DFT results

With r2SCAN with HSE06 band edges, we obtain for a Mg interstitial (Mg_i) in normal spinel magnesium orthotitanate (in the growth that favours it most) (remark: further charges may be stable) a defect formation energy with EF halfway between the VBM and CBM of 1.69 eV.
Calculations on a Se vacancy (V_Se) in Zn2Sr2O2SeS [P3m1, no. 156] (in the growth that favours it most) with r2SCAN with HSE06 band edges yield a defect formation energy with EF halfway between the VBM and CBM of 1.71 eV.
With r2SCAN with HSE06 band edges, we obtain for interstitial H in Ba2BN2F [Pnma] (in the growth that favours it most) a defect formation energy with EF halfway between the VBM and CBM of 1.00 eV.
With r2SCAN+rVV10 with HSE06 band edges, we obtain for F at the Te position (F_Te) in InTe (indium monotelluride) [R-3m, no. 166] (in the growth that favours it most) a defect formation energy with EF halfway between the VBM and CBM of 1.15 eV.
With r2SCAN+rVV10 with HSE06 band edges, we obtain for Co at the Zn position (Co_Zn) in AlZn2CuTe4 [I-42m, no. 121] (in the growth that favours it most) a defect formation energy with EF halfway between the VBM and CBM of 0.33 eV.
Calculations on La at the Sr position (La_Sr) in Cu2SrGeS4 [P3221, no. 154] (in the growth that favours it most) with r2SCAN with HSE06 band edges yield a defect formation energy with EF halfway between the VBM and CBM of 0.80 eV.
With r2SCAN with HSE06 band edges, we obtain for C at the P position (C_P) in ordered GaAs0.25P0.75 [P-43m, no. 215] (in the growth that favours it most) a defect formation energy with EF halfway between the VBM and CBM of 1.29 eV.
With r2SCAN+rVV10 with HSE06 band edges, we obtain for H in an interstitial position (H_i) in ordered Cd0.75Zn0.25Te [I-42m, no. 121] (in the growth that favours it most) a defect formation energy with EF halfway between the VBM and CBM of 1.97 eV.
Calculations on an As vacancy (V_As) in As2Se3 (arsenic selenide) [P-1, no. 2] (site 2i at 0.06 0.13 0.16, in the growth that favours it most) with r2SCAN+rVV10 with HSE06 band edges (remark: further charges may be stable; From another starting structure this defect rearranged the whole cell, so a lower form exists, its energies are upper limits, and its levels may be wrong) yield a defect formation energy with EF halfway between the VBM and CBM of 0.80 eV.
With r2SCAN with HSE06 band edges, we obtain for N on the In site (N_In) in InN (indium(III) nitride) [F-43m, no. 216] (in equilibrium with the phases into which the crystal would decompose) a defect formation energy with EF halfway between the VBM and CBM of 5.37 eV.
With r2SCAN with HSE06 band edges, we obtain for In on the Al site (In_Al) in ordered In0.125Al0.875N [Cm, no. 8] (site 2a at 0.09 0 0.67, in equilibrium with the phases into which the crystal would decompose) a defect formation energy with EF halfway between the VBM and CBM of 0.28 eV.
With r2SCAN with HSE06 band edges, we obtain for Sn at the Bi position (Sn_Bi) in In5Bi3S12 [C2/m, no. 12] (site 4i at 0.45 0 0.29, in the growth that favours it most) a defect formation energy with EF halfway between the VBM and CBM of 0.37 eV.
Calculations on F at the O position (F_O) in cubic scandia (in the growth that favours it most) with r2SCAN with HSE06 band edges yield a defect formation energy with EF halfway between the VBM and CBM of -1.57 eV.
With r2SCAN with HSE06 band edges, we obtain for an O vacancy (V_O) in monoclinic magnesium tungsten oxide (site 4g at 0.28 0.39 0.06, in the growth that favours it most) (remark: further charges may be stable) a defect formation energy with EF halfway between the VBM and CBM of 0.35 eV.
Calculations on a Li vacancy (V_Li) in Li3AlN2 (lithium aluminum nitride) [Ia-3, no. 206] (in the growth that favours it most) with r2SCAN with HSE06 band edges (remark: further charges may be stable) yield a defect formation energy with EF halfway between the VBM and CBM of 0.88 eV.
Calculations on N at the O position (N_O) in NiCa4O6 [R-3c, no. 167] (in equilibrium with the phases into which the crystal would decompose) with r2SCAN with HSE06 band edges yield a defect formation energy with EF halfway between the VBM and CBM of 4.98 eV.
With r2SCAN+rVV10 with HSE06 band edges, we obtain for a Te vacancy (V_Te) in ordered GeTe0.5Se0.5 [Pm, no. 6] (in the growth that favours it most) (remark: further charges may be stable) a defect formation energy with EF halfway between the VBM and CBM of 1.87 eV.
Calculations on an Ag vacancy (V_Ag) in rock-salt silver(I) chloride (in the growth that favours it most) with r2SCAN with HSE06 band edges (remark: further charges may be stable; The perfect crystal gains by a distortion that a defect or a carrier set off in another calculation, so it is probably unstable at 0 K, and these numbers are for the undistorted form) yield a defect formation energy with EF halfway between the VBM and CBM of 0.19 eV.
Calculations on N on O's site in In3GaO6 [R-3] (site 18f at 0.02 0.2 0.4, in the growth that favours it most) with r2SCAN with HSE06 band edges (remark: further charges may be stable) yield a defect formation energy with EF halfway between the VBM and CBM of 2.92 eV.
With r2SCAN with HSE06 band edges, we obtain for Al on Si's site in BeSiP2 [I-42d] (in the growth that favours it most) a defect formation energy with EF halfway between the VBM and CBM of 0.39 eV.
Calculations on Si on Al's site in chalcopyrite AgAlSe2 [I-42d] (in the growth that favours it most) with r2SCAN with HSE06 band edges yield a defect formation energy with EF halfway between the VBM and CBM of 0.54 eV.
Calculations on Mg at the Li position (Mg_Li) in BeLiN [P21/c, no. 14] (in the growth that favours it most) with r2SCAN with HSE06 band edges (remark: further charges may be stable) yield a defect formation energy with EF halfway between the VBM and CBM of 0.13 eV.
Calculations on Al on the Y site (Al_Y) in yttrium orthoaluminate perovskite (in the growth that favours it most) with r2SCAN with HSE06 band edges yield a defect formation energy with EF halfway between the VBM and CBM of 2.46 eV.
Calculations on an O interstitial (O_i) in YBS3O12 [C2/c, no. 15] (in the growth that favours it most) with r2SCAN with HSE06 band edges yield a defect formation energy with EF halfway between the VBM and CBM of 3.59 eV.
Calculations on Li on Sr's site in Sr2Ti3O8 [C2/m] (in the growth that favours it most) with r2SCAN with HSE06 band edges yield a defect formation energy with EF halfway between the VBM and CBM of 0.49 eV.
Calculations on interstitial H in Sr6Sc2Al4O15 [C2] (in the growth that favours it most) with r2SCAN with HSE06 band edges yield a defect formation energy with EF halfway between the VBM and CBM of 0.80 eV.
Calculations on Al at the Si position (Al_Si) in ZrCaSi2O7 [C2, no. 5] (in the growth that favours it most) with r2SCAN with HSE06 band edges yield a defect formation energy with EF halfway between the VBM and CBM of 0.29 eV.
With r2SCAN with HSE06 band edges, we obtain for Al at the Mg position (Al_Mg) in NbMg2N3 [C2/c, no. 15] (in the growth that favours it most) (remark: further charges may be stable) a defect formation energy with EF halfway between the VBM and CBM of 0.24 eV.
With r2SCAN+rVV10 with HSE06 band edges, we obtain for Se at the S position (Se_S) in Ge2S3 [Pnma, no. 62] (site 4c at 0.27 0.25 0.71, in the growth that favours it most) a defect formation energy with EF halfway between the VBM and CBM of 0.09 eV.
With r2SCAN with HSE06 band edges, we obtain for Mo on the Y site (Mo_Y) in Y2Mo3O12 (yttrium molybdate) [Pba2, no. 32] (site 4c at 0.19 0.5 0.47, in the growth that favours it most) a defect formation energy with EF halfway between the VBM and CBM of 1.07 eV.
Calculations on H in an interstitial position (H_i) in ordered Mg0.8Cd0.2S [I-4m2, no. 119] (in the growth that favours it most) with r2SCAN with HSE06 band edges yield a defect formation energy with EF halfway between the VBM and CBM of 1.70 eV.
Calculations on a S vacancy (V_S) in Cu2AgPS4 [Pmn21, no. 31] (site 4b at 0.22 0.66 0.63, in the growth that favours it most) with r2SCAN with HSE06 band edges (remark: further charges may be stable) yield a defect formation energy with EF halfway between the VBM and CBM of 1.12 eV.